r²SCAN+rVV10 predicts that a Si dangling bond (backed by two Ge and one O) near the interface of HfO2/SiO2 on Si0.75Ge0.25(001) strained to Si (0.4 Å into the Si0.75Ge0.25 from interface 4, the lower (001) face of Si0.75Ge0.25 against SiO2, total charge 0, reaction: Si• + HCl → Si-Cl + H) (remark: one path at one site in one model; the released atom ends up bonded, not free; not checked against measurements) has an energy of the initial state relative to the neutral dangling bond alone and HCl in the gas of -0.82 eV, an energy of the transition state relative to the neutral dangling bond alone and HCl in the gas of 0.01 eV and a reaction energy from separated reactants to separated products of -0.10 eV.
HISS predicts that a Si dangling bond (backed by three C) near the interface of SiO2 on the polar faces of 4H-SiC (0.8 Å into the 4H-SiC from interface 1, the Si face, (0001), of 4H-SiC against SiO2, total charge 0, reaction: Si• + HCl → Si-Cl + H) (remark: one path at one site in one model; the released atom ends up bonded, not free; an end point may not be fully relaxed; the reactants have a lower arrangement; not checked against measurements) has an energy of the initial state relative to the neutral dangling bond alone and HCl in the gas of 0.71 eV.
LC-ωPBE predicts that silicon dangling bond with two N neighbors and one O neighbor, near the interface between Si(001) and Si₄O₅N₂ (1.9 Å into the amorphous Si4O5N2 from interface 1, total charge 0, reaction: Si• + HCl → Si-Cl + H) (remark: one path at one site in one model; an end point may not be fully relaxed; not checked against measurements) has an energy of the initial state relative to the neutral dangling bond alone and HCl in the gas of -0.02 eV, an energy of the transition state relative to the neutral dangling bond alone and HCl in the gas of 1.02 eV, an energy of the final state relative to the neutral dangling bond alone and HCl in the gas of 0.16 eV and a reaction energy from separated reactants to separated products of 0.08 eV.
RPBE gives a Si dangling bond with three Si back-bonds in the near-interface region of Si(001) covered by HfO₂ (0.7 Å into the Si from interface 2, the lower (001) face of Si against HfO2, total charge 0, reaction: Si• + HCl → Si-Cl + H) (remark: one path at one site in one model; the released atom ends up bonded, not free; not checked against measurements) an energy of the initial state relative to the neutral dangling bond alone and HCl in the gas of 1.07 eV, an energy of the transition state relative to the neutral dangling bond alone and HCl in the gas of 1.07 eV and a reaction energy from separated reactants to separated products of 1.03 eV.
HISS gives a silicon dangling bond with three oxygen back bonds near the interface between SiO₂ and Si(001) (model 2) (2.6 Å into the amorphous SiO2 from interface 1, total charge 0, reaction: among the atoms of Si• + HCl, a step that breaks H-Cl and Si-H and forms Si-H and Si-Cl) (remark: one path at one site in one model; the dangling bond's spin starts on another atom; not checked against measurements) an energy of the initial state relative to the neutral dangling bond alone and HCl in the gas of -0.37 eV, an energy of the final state relative to the neutral dangling bond alone and HCl in the gas of -0.13 eV and a reaction energy from separated reactants to separated products of -0.14 eV.